First-principles data

compound; system; functional; remark; polar displacement of the metals along the metal-oxygen chain axis at s = 0.04 Å [Å]; polar displacement of the metals along the metal-oxygen chain axis at s = 0.08 Å [Å]; polar displacement of the metals along the metal-oxygen chain axis at s = 0.12 Å [Å]; polar displacement of the metals along the metal-oxygen chain axis at s = 0.2 Å [Å]; polar displacement of the metals along the metal-oxygen chain axis at s = 0.26 Å [Å]
an NbOI2-type monolayer of NbOFCl (Cl and F on alternate bridges, with the metals paired across Cl); uniform polarization reversal at fixed lattice, s is the path length over all atoms; r2SCAN+rVV10; not checked against measurements; 0.10; 0.08; 0.06; 0.01; 0.00